RuCl₄ on CO/Ru(0001) at a precoverage of 7.9 CO/nm², surface cell area 1.02 nm² / rev-vdW-DF2 / nearest-neighbor distance from adsorbate Ru to surface Ru: 2.64 Å / shortest interfacial Cl–Ru bond, adsorbate Cl to surface Ru: 2.41 Å / largest Ru-Cl bond length inside the adsorbate: 2.42 Å